First-principles data

crystal & system & theory & remark & result \\
\hline
polar Pca2_1 Hf$_{0.5}$Zr$_{0.5}$O$_{2}$(111) slab between the (0001) faces of two ruthenium electrodes shorted together & 6 cation planes thick, ordered alloy, hcp Ru strained to fit the film, abrupt single-domain model, polarization counted from cubic fluorite, with 1/2 O removed and 1/2 N added for each outermost cation at its top interface & TASK on r2SCAN+rVV10 geometries & not checked against measurements & polarisation-induced change in mean electron barrier Δφ$_{n}$ (both interfaces, up state minus down state) -0.17 eV \\
a shorted capacitor of polar (Pca21) Hf0.5Zr0.5O2 (001) between Ti-ended TiN(111) electrodes & 8 cation planes thick, ordered alloy, rock-salt TiN strained to fit the film, abrupt single-domain model, polarization counted from cubic fluorite, with 1/2 O removed for each outermost cation at its top interface & PBEsol on r2SCAN+rVV10 geometries & not checked against measurements & polarisation-induced change in mean electron barrier Δφ$_{n}$ (both interfaces, up state minus down state) -0.03 eV; energy per unit area for upward polarization relative to downward 0.00 J/m2 \\
a shorted capacitor of polar (Pca21) Hf0.5Zr0.5O2 (001) between Si-ended CoSi2(001) electrodes & 8 cation planes thick, ordered alloy, fluorite-type CoSi2 strained to fit the film, abrupt single-domain model, polarization counted from cubic fluorite, with 1 O removed for each outermost cation at its top interface & r2SCAN+rVV10 & not checked against measurements; the electrode is strained by up to 5.1% & polarisation-induced change in mean electron barrier Δφ$_{n}$ (both interfaces, up state minus down state) -0.67 eV; energy per unit area for upward polarization relative to downward 0.93 J/m2; top electrode (TE) bias at which neither polarisation direction is energetically favoured (first-order approximation) -0.95 V \\
polar Pca2_1 Hf$_{0.5}$Zr$_{0.5}$O$_{2}$(001) slab between the (110) faces of two molybdenum electrodes shorted together & 8 cation planes thick, ordered alloy, bcc Mo strained to fit the film, abrupt single-domain model, polarization counted from cubic fluorite, with 1/2 O added and 1/2 H added for each outermost cation at its top interface & PBEsol on r2SCAN+rVV10 geometries & not checked against measurements & polarisation-induced change in mean electron barrier Δφ$_{n}$ (both interfaces, up state minus down state) -0.05 eV; energy per unit area for upward polarization relative to downward -0.04 J/m2 \\
tetragonal P4mm KNbO$_{3}$(001) slab between two TiC(001) contacts held at the same potential & 16 cation planes thick, ending in NbO2 below and KO above, rock-salt TiC strained to fit the film, abrupt single-domain model & TASK on r2SCAN+rVV10 geometries & not checked against measurements; the electrode is strained by up to 8.1%; sensitive to the k-mesh; carriers spilled into the film in r2SCAN+rVV10, so barriers and fields reflect a pinned band edge, not the interface & polarisation-induced change in mean electron barrier Δφ$_{n}$ (both interfaces, up state minus down state) -0.09 eV \\
tetragonal-phase (P4mm) BaTiO$_{3}$(001) with SrO-terminated SrRuO$_{3}$(001) top and bottom contacts shorted together & 17 cation planes thick, ending in TiO2, cubic perovskite SrRuO3 strained to fit the film, abrupt single-domain model, with Zr in place of all the outermost cations at its top interface & LDA on r2SCAN+rVV10 geometries & not checked against measurements; a band edge is near the Fermi level in r2SCAN+rVV10, so carriers may spill into the film & polarisation-induced change in mean electron barrier Δφ$_{n}$ (both interfaces, up state minus down state) 0.29 eV \\
shorted MIM capacitor with a wurtzite Al$_{0.67}$Sc$_{0.33}$N(0001) dielectric and Al(111) electrodes & 8 cation planes thick, ordered alloy with zigzag chains of the rarer cation, fcc Al strained to fit the film, abrupt single-domain model, with 1 N added for each outermost cation at its top interface & RPBE on r2SCAN+rVV10 geometries & not checked against measurements; an electrode reconstructed; a band edge is near the Fermi level in r2SCAN+rVV10, so carriers may spill into the film & polarisation-induced change in mean electron barrier Δφ$_{n}$ (both interfaces, up state minus down state) -0.83 eV \\
short-circuited Pd/PbTiO$_{3}$/Pd heterostructure (tetragonal P4mm film, all layers (001)-oriented) & 16 cation planes thick, ending in TiO2 below and PbO above, fcc Pd strained to fit the film, abrupt single-domain model & PBEsol on r2SCAN+rVV10 geometries & not checked against measurements; carriers spilled into the film in r2SCAN+rVV10, so barriers and fields reflect a pinned band edge, not the interface & polarisation-induced change in mean electron barrier Δφ$_{n}$ (both interfaces, up state minus down state) 0.18 eV \\
zero-bias junction of w-Al$_{0.67}$Sc$_{0.33}$N(0001) with Ti-terminated TiN(111) on both sides & 8 cation planes thick, ordered alloy with zigzag chains of the rarer cation, rock-salt TiN strained to fit the film, single domain, with 1/3 N added for each outermost cation at its top interface & PBEsol on r2SCAN+rVV10 geometries & not checked against measurements; the electrode is strained by up to 5.6%; an interface reacted; carriers spilled into the film in r2SCAN+rVV10, so barriers and fields reflect a pinned band edge, not the interface & polarisation-induced change in mean electron barrier Δφ$_{n}$ (both interfaces, up state minus down state) 0.34 eV \\
shorted MIM capacitor with a wurtzite Al$_{0.67}$Sc$_{0.33}$N(0001) dielectric and Pt(111) electrodes & 8 cation planes thick, ordered alloy with zigzag chains of the rarer cation, fcc Pt strained to fit the film, abrupt single-domain model, with Si in place of all the outermost cations at its top interface & TASK on r2SCAN+rVV10 geometries & not checked against measurements; an electrode reconstructed & polarisation-induced change in mean electron barrier Δφ$_{n}$ (both interfaces, up state minus down state) 0.13 eV \\
polar Pca2_1 Hf$_{0.5}$Zr$_{0.5}$O$_{2}$(001) slab between the (110) faces of two tungsten electrodes shorted together & 8 cation planes thick, ordered alloy, bcc W strained to fit the film, abrupt single-domain model, polarization counted from cubic fluorite, with 1/2 O removed for each outermost cation at its top interface & PBEsol on r2SCAN+rVV10 geometries & not checked against measurements & polarisation-induced change in mean electron barrier Δφ$_{n}$ (both interfaces, up state minus down state) -0.42 eV; energy per unit area for upward polarization relative to downward 0.19 J/m2 \\
shorted capacitor of polar (Pca21) Hf0.5Zr0.5O2 (001) on Ti-ended TiN(111) and under W(110) & 8 cation planes thick, ordered alloy, rock-salt TiN and bcc W strained to fit the film, abrupt single-domain model, polarization counted from cubic fluorite & RPBE on r2SCAN+rVV10 geometries & not checked against measurements & polarisation-induced change in mean electron barrier Δφ$_{n}$ (both interfaces, up state minus down state) 0.53 eV; energy per unit area for upward polarization relative to downward -0.87 J/m2 \\
shorted capacitor of wurtzite Al0.67Sc0.33N (0001) on Pt(111) and under Ti-ended TiN(111) & 8 cation planes thick, ordered alloy with zigzag chains of the rarer cation, fcc Pt and rock-salt TiN strained to fit the film, abrupt single-domain model & LDA on r2SCAN+rVV10 geometries & not checked against measurements; the top electrode is strained by up to 5.6% & polarisation-induced change in mean electron barrier Δφ$_{n}$ (both interfaces, up state minus down state) 0.27 eV; energy per unit area for upward polarization relative to downward 3.02 J/m2 \\
a shorted capacitor of polar (Pca21) Hf0.5Zr0.5O2 (001) on W(110) and under Mo(110) & 8 cation planes thick, ordered alloy, bcc W and bcc Mo strained to fit the film, abrupt single-domain model, polarization counted from cubic fluorite & r2SCAN+rVV10 & not checked against measurements; sensitive to the k-mesh & polarisation-induced change in mean electron barrier Δφ$_{n}$ (both interfaces, up state minus down state) -0.29 eV \\
tetragonal P4mm BaTiO$_{3}$(001) slab between two TiN(001) contacts held at the same potential & 16 cation planes thick, ending in TiO2 below and BaO above, rock-salt TiN strained to fit the film, abrupt single-domain model & r2SCAN+rVV10 & not checked against measurements; the electrode is strained by up to 6.1%; carriers spilled into the film in r2SCAN+rVV10, so barriers and fields reflect a pinned band edge, not the interface; rough, as the potential in the film isn't linear & polarisation-induced change in mean electron barrier Δφ$_{n}$ (both interfaces, up state minus down state) 0.17 eV \\
short-circuited Pt/PbTiO$_{3}$/Pt heterostructure (tetragonal P4mm film, all layers (001)-oriented) & 17 cation planes thick, ending in TiO2, fcc Pt strained to fit the film, abrupt single-domain model, with Zr in place of all the outermost cations at its top interface & TASK on r2SCAN+rVV10 geometries & not checked against measurements; a band edge is near the Fermi level in r2SCAN+rVV10, so carriers may spill into the film & polarisation-induced change in mean electron barrier Δφ$_{n}$ (both interfaces, up state minus down state) 1.00 eV \\